We ran HSE06 hybrid DFT on a neutral silicon-on-tin antisite defect in Ti₄SnSiN₂ (space group P6̄m2, #187) (32-atom cell, from the pure elements) (remark: doubtful: it includes the strain energy of another functional's geometry) and found that its formation enthalpy is -0.32 eV.
We ran r2SCAN+rVV10 on a neutral selenium-site vacancy (site 3 of 6) in NbMo₃Se₆Te₂ (space group P3m1, #156) (36-atom cell, from the pure elements) and found that its formation enthalpy is 3.28 eV.
We ran r2SCAN+SOC on a neutral indium-on-phosphorus antisite defect in In₅P₂AsSb₂ (space group Cm, #8) (30-atom cell, from the pure elements) (remark: doubtful: it includes the strain energy of another functional's geometry) and found that its formation enthalpy is 1.98 eV.
We ran DFT-LDA on the (112̄0) surface of Mg₂LaAs₂ (space group P3̄m1, #164) (10.9 Å film) and found that its electron work function is 3.24 eV.
When a neutral hafnium-site vacancy (site 2 of 2) in Hf₃Rh₂NiGa₂Al (space group Cm, #8) (27-atom cell, from the pure elements) is calculated with PET-OMAD-S (machine-learned potential), the formation enthalpy is 3.33 eV.
When Y2CN2O2 (space group P-3m1) is calculated with HSE06 hybrid DFT, the a-axis length is 3.705 Å, the unit-cell parameter c is 8.155 Å, the density is 4.278 g cm⁻³, the mean nearest-neighbour (NN) spacing is 1.793 Å and the closest atom–atom distance is 1.222 Å.
We ran r2SCAN meta-GGA on a neutral zinc-on-tin antisite defect in RuZnSn₄ (space group I4/mcm, #140) (24-atom cell) and found that its average outward relaxation of the first-neighbor shell around the defect is -0.062 Å and its largest host-atom relaxation distance is 0.213 Å.
When a neutral strontium-site vacancy in SrHgSn (space group Cmc2₁, #36) (24-atom cell, from the pure elements) is calculated with PET-MAD-S 1.6 (machine-learned potential), the formation enthalpy is 2.84 eV.
We ran PET-OMAD-S+D3(BJ) (machine-learned potential) on a neutral sulfur-on-tungsten antisite defect in a sheet of WMoS₄ (24-atom cell, from the pure elements) and found that its formation enthalpy is 5.03 eV.
When HfZrN₂ (space group C2/m, #12) is calculated with DFT (PBEsol), the Debye temperature (elastic) is 580.8 K.
We ran DFT (PBEsol) on the (101̄0) surface of NiPtBi₂ (space group P3̄m1, #164) (11.1 Å film) and found that its D(E) averaged from about 0.2 eV below to about 0.2 eV above EF is 0.561 states/eV per atom.
We ran WC on a manganese substitutional on chromium (site 1 of 2) in CaCrF₅ (space group C2/m, #12) (1 in 4) (remark: doubtful) and found that its calculated largest energy gap near the Fermi level is 0.926 eV.
When the (100) surface of W₂IrRh (space group I4/mmm, #139) (9.7 Å film) is calculated with r2SCAN+D3(BJ), the D(E) averaged from about 0.2 eV below to about 0.2 eV above EF is 0.728 states/eV per atom.
We ran vdW-DF2 on an yttrium substitutional on scandium (10-fold site) in Sc₂RuZn₄ (space group P4/nmm, #129) (1 in 8) and found that its substitution energy is 0.59 eV.
When Sc₅Fe (space group P1̄, #2) is calculated with r2SCAN+rVV10, the D(E) averaged from about 0.4 eV below to about 0.4 eV above EF is 1.032 states/eV per atom.
When a sheet of TiVPtSe6 (space group Cm) (1 layer) is calculated with r2SCAN+D3(BJ), the magnetization M is 0.12 μB per atom.
When the (112̄0) surface of SrAuP (space group P6̄m2, #187) (10.6 Å film) is calculated with HSE06 hybrid DFT (remark: doubtful: it includes the strain energy of another functional's geometry), the surface energy per unit area is 0.80 J/m^2.
When the (110) surface of Sc4Zr (space group I4/m) (15.2 Å film) is calculated with r2SCAN+SOC, the electron work function is 2.95 eV.
We ran r2SCAN meta-GGA on a neutral oxygen-site vacancy (next to 1 Ca and 3 In) in CaIn₅O₈ (space group F4̄3m, #216) (56-atom cell) and found that its D(E) averaged from about 0.4 eV below to about 0.4 eV above EF is 0.096 states/eV per atom.
When a (100) film of V₃Rh₇ (about 13 Å thick ({110} on the underlying cubic axes)) is calculated with DFT (PBEsol), the a-axis length is 3.765 Å, the unit-cell parameter b is 5.303 Å, the mean nearest-neighbour (NN) spacing is 2.519 Å and the separation of the outermost nuclei along the surface normal is 11.77 Å.
We ran GFN1-xTB (tight binding) on Ti₂Se₃ (space group R3̄, #148) (remark: doubtful: it relaxed to a cell whose proportions differ from the given one's by over 8%) and found that its bulk modulus B is 59 GPa.
We ran r2SCAN+SOC on Y2Cu7Al (space group P-4m2) and found that its D(E) averaged from about 0.4 eV below to about 0.4 eV above EF is 0.495 states/eV per atom.
We ran HSE06 hybrid DFT on the (110) surface of Sr₃Au₄Cu₂ (space group C2/m, #12) (8.3 Å film) and found that its electron work function is 2.94 eV.
We ran mBJ on HfSn2GeO8 (space group P-4m2) and found that its calculated largest energy gap near the Fermi level is 3.306 eV and its calculated energy gap between occupied and unoccupied states is 3.306 eV.